tetragonal Cs$_2$PdHgCl$_6$ [I4/mmm, tetragonal], (100) surface, 7.4 Å film
functional: HSE03
calculated energy gap: 3.04 eV

KAsF6 [R-3m], (11-20) surface, 11.2 Å film
functional: HISS
calculated energy gap: 9.42 eV